Computed values

The etch step *CoF + *F → CoF2(g) (the Co is an adatom, and takes F from the terrace) on Co(0001) with 4.8 F per nm² on its terrace (0.84 nm² cell) was studied in r²SCAN+rVV10 (remark: the initial surface has a lower form; the open-shell product is less sure), where its ZPE(separated products) − ZPE(reactants) equals -0.01 eV. Within r²SCAN on HSE06 geometries, a vacancy–P defect pair (v_{N}–P_{Si}) in beta-trisilicon tetranitride (charge -3, spin 1/2, on the N site with 3 Si at a mean 1.74 Å, about Cs symmetry, nucleus: Si with 4 N at 1.63 to 1.78 Å, 4.07 Å from the atom with the most spin) (remark: its atoms moved far from the named sites) is found to have a site spin magnetisation (Voronoi-cell integration) of 0.013 electrons.